First-principles data

BaSrTi2O6 in R3m, -1% biaxial strain in the (0001) plane by PET-OMAD-S (machine-learned potential) -> E_strained − E_unstrained 2.720 meV atom⁻¹, mean in-plane stress σ_∥ (positive = tensile) -3.560 GPa
MgCdZnO3 in Cm, +1.5% biaxial strain in the (001) plane by MACE-MPA-0 (machine-learned potential) -> E_strained − E_unstrained 2.353 meV atom⁻¹, mean in-plane stress σ_∥ (positive = tensile) 1.815 GPa
hexagonal FePd in P6₃/mmc, No. 194, sheared by +1.8% between the [11̄00] and [0001] axes by PET-OMat-S (machine-learned potential) -> E_strained − E_unstrained 0.941 meV atom⁻¹, σ_shear 1.189 GPa
SiSn in Imm2, +2.4% biaxial strain in the (001) plane, other dimensions held by DFT (PBE) -> E_strained − E_unstrained 11.74 meV atom⁻¹, mean in-plane stress σ_∥ (positive = tensile) 2.678 GPa
tetragonal ScPb₂SbO₆ in P4/mmm, No. 123, +3.6% biaxial strain in (100), no Poisson relaxation by DFT (PBE) -> E_strained − E_unstrained 33.42 meV atom⁻¹, mean in-plane stress σ_∥ (positive = tensile) 9.882 GPa
monoclinic Zn₃P₂O₈ in C2/c, No. 15, +1.6% axial strain in the [010] direction by PET-OMat-S (machine-learned potential) -> E_strained − E_unstrained 0.721 meV atom⁻¹, applied uniaxial stress (σ > 0 for tension) 1.073 GPa
trigonal TaMoS₂Se₂ in P3m1, No. 156, +3% biaxial strain in (0001), no Poisson relaxation by PBE+D3(BJ) -> E_strained − E_unstrained 23.95 meV atom⁻¹, mean in-plane stress σ_∥ (positive = tensile) 6.485 GPa
CdHgS2 in P-4m2, -2% uniaxial strain along [110] by MACE-MPA-0 (machine-learned potential) -> E_strained − E_unstrained 0.660 meV atom⁻¹, applied uniaxial stress (σ > 0 for tension) -0.378 GPa
8H-SiC in P63mc, +1.6% biaxial strain in the (10-10) plane, other dimensions held by PET-OMAD-S (machine-learned potential) -> E_strained − E_unstrained 8.737 meV atom⁻¹, mean in-plane stress σ_∥ (positive = tensile) 8.227 GPa
Heusler MgNi₂In, +1.5% isotropic strain within the (001) plane by MACE-MPA-0 (machine-learned potential) -> E_strained − E_unstrained 1.908 meV atom⁻¹, mean in-plane stress σ_∥ (positive = tensile) 1.414 GPa
monoclinic In₃GaN₄ in Pm, No. 6, +2% axial strain in the [010] direction by GFN1-xTB (tight binding) -> E_strained − E_unstrained 1.843 meV atom⁻¹, applied uniaxial stress (σ > 0 for tension) 1.836 GPa
monoclinic Zn₈S₇Se in Pm, No. 6, -1.5% axial strain in the [010] direction by Stillinger-Weber (force field) -> E_strained − E_unstrained 1.002 meV atom⁻¹, applied uniaxial stress (σ > 0 for tension) -1.129 GPa